DFT results

Q: What does RPBE//rev-vdW-DF2 give for dissociation of adsorbed Ru(CH2C(CH)CH2)(CO)3 into adsorbed Ru(CO)3 and adsorbed CH2C(CH)CH2 on Ru(0001) (remark: this method puts whole depositions too far uphill; a ligand is bound by another atom than usual)?
A: The ΔE of reaction with adsorbates at infinite separation is -0.11 eV.

Task: estimate the r2SCAN+rVV10//rev-vdW-DF2 result for the reaction MoCl2* + H* → MoCl* + HCl* on Mo(321) (remark: this method puts whole depositions too far uphill).
Answer: ΔE of reaction with adsorbates at infinite separation 2.57 eV